Computed values

According to DFT (r2SCAN), the dilute limit of Ni doping in Hf6Al2N (Fm-3m) has an enthalpy of solution of Ni of 0.32 eV, an E_sol(Ni) at the solubility limit of 1.49 eV and a lattice volume change per dissolved nickel atom of -4.1 Å³.
According to DFT (r2SCAN), the dilute limit of Ni doping in Sc2Co3Ge5 (Cmc21) has an enthalpy of solution of Ni of -0.91 eV, an E_sol(Ni) at the solubility limit of -0.23 eV and a lattice volume change per dissolved nickel atom of 0.4 Å³.
According to DFT (r2SCAN), a dilute Ni solute in rock-salt ZrC (Fm-3m) has an enthalpy of solution of Ni of 1.99 eV, an E_sol(Ni) at the solubility limit of 2.34 eV and a lattice volume change per dissolved nickel atom of 8.8 Å³.